{"formula": "monoclinic ZrO2", "sg": "P21/c", "case": "C on O's site next to Nb on Zr's site, charge +3, on the O site with 3 Zr at 2.05 to 2.16 Å", "xc": "DFT (r2SCAN)", "remark": "such values missed their lab check", "initial-state O 1s BE shift vs. the perfect crystal (avg. of 2 atoms, 1.7 Å from defect center) [eV]": 2.24, "initial-state O 1s BE shift vs. pristine bulk (one atom, 2.3 Å from defect center) [eV]": 1.21, "initial-state O 1s BE shift vs. pristine bulk (one atom, 2.6 Å from defect center) [eV]": 1.12, "initial-state O 1s BE shift vs. pristine bulk (one atom, 2.9 Å from defect center) [eV]": 1.10, "initial-state O 1s BE shift vs. pristine bulk (one atom, 3.1 Å from defect center) [eV]": 0.47, "O 1s binding energy shift from the defect-free crystal in the initial-state approximation, for one atom 3.3 Å from the defect centre (lower value of 2 site types at this distance) [eV]": 0.44}